crystal	space group	system	functional	remark	work function [eV]
(0 0 1) triclinic CrAu<sub>8</sub>Ag<sub>2</sub> surface	No. 2	7.6 Å thick layer	HSE06	not the ground state	4.66
(1 0 0) tetragonal CaGa<sub>2</sub>Al<sub>2</sub> surface	No. 129	6.4 Å thick layer	r2SCAN	-	4.10
(10-11) ζ-V<sub>4</sub>C<sub>3</sub> surface	-	7.5 Å thick layer	r2SCAN	-	4.78
(1 0 0) tetragonal InAl<sub>2</sub>P<sub>2</sub>Sb surface	No. 119	6.2 Å thick layer	LDA	doubtful	4.98
RaMnSbF	P4/nmm	(101) surface, 8.2 Å film	HSE03	not the ground state; doubtful	1.75
(0 0 1) tetragonal Ag<sub>2</sub>Cu<sub>3</sub> surface	No. 129	16.4 Å thick layer	r2SCAN	-	4.24
Pd8InGa2	Immm	(001) surface, 12.1 Å film	HSEsol	-	4.88
RuS	-	sheet	r²SCAN+SOC	-	4.75
(1 0 0) tetragonal PrCoGe<sub>3</sub> surface	No. 107	4.2 Å thick layer	PBEsol	doubtful	4.35
(11-20) hexagonal BaHfAs<sub>2</sub> surface	No. 194	10.0 Å thick layer	LDA	-	3.51
(0 0 1) orthorhombic Pt<sub>6</sub>Ni<sub>5</sub>P surface	No. 71	5.7 Å thick layer	HSE12s	doubtful: the run may have ended in a false, metastable or unconverged electronic or spin state	4.62
(0 0 1) orthorhombic Sc<sub>3</sub>GeS<sub>2</sub> surface	No. 71	22.3 Å thick layer	PBEsol	-	2.83